Zn3ScAlO6 (R3m) by r²SCAN → single-axis rms displacement u_rms (Zn, 0 K) 0.041 Å, single-axis rms displacement u_rms (Sc, 0 K) 0.041 Å, single-axis rms displacement u_rms (Al, 0 K) 0.043 Å, single-axis rms displacement u_rms (O, 0 K) 0.052 Å
Li4TiO4 (Cmcm) by r²SCAN → single-axis rms displacement u_rms (Li, 0 K) 0.080 Å, single-axis rms displacement u_rms (Ti, 0 K) 0.039 Å, single-axis rms displacement u_rms (O, 0 K) 0.058 Å
IrSbS4 (C2/m) by r2SCAN+rVV10 → single-axis rms displacement u_rms (Ir, 0 K) 0.028 Å, single-axis rms displacement u_rms (Sb, 0 K) 0.035 Å, single-axis rms displacement u_rms (S, 0 K) 0.047 Å
CoSi(BO3)2 (R-3) by r2SCAN+U → single-axis rms displacement u_rms (Co, 0 K) 0.039 Å, single-axis rms displacement u_rms (Si, 0 K) 0.039 Å, single-axis rms displacement u_rms (B, 0 K) 0.049 Å, single-axis rms displacement u_rms (O, 0 K) 0.048 Å
wurtz-stannite CdGeLi2O4 by r²SCAN → single-axis rms displacement u_rms (Li, 0 K) 0.079 Å, single-axis rms displacement u_rms (Cd, 0 K) 0.041 Å, single-axis rms displacement u_rms (Ge, 0 K) 0.037 Å, single-axis rms displacement u_rms (O, 0 K) 0.057 Å
MgO24P6Ti4 (R-3, no. 148) by r²SCAN → single-axis rms displacement u_rms (Mg, 0 K) 0.057 Å, single-axis rms displacement u_rms (Ti, 0 K) 0.038 Å, single-axis rms displacement u_rms (P, 0 K) 0.039 Å, single-axis rms displacement u_rms (O, 0 K) 0.059 Å
CrGaSe8V3 (R3m, no. 160) by r²SCAN → single-axis rms displacement u_rms (Ga, 0 K) 0.042 Å, single-axis rms displacement u_rms (Cr, 0 K) 0.043 Å, single-axis rms displacement u_rms (V, 0 K) 0.044 Å, single-axis rms displacement u_rms (Se, 0 K) 0.041 Å
Al10MgO16 (R3m, no. 160) by r²SCAN → single-axis rms displacement u_rms (Mg, 0 K) 0.046 Å, single-axis rms displacement u_rms (Al, 0 K) 0.042 Å, single-axis rms displacement u_rms (O, 0 K) 0.049 Å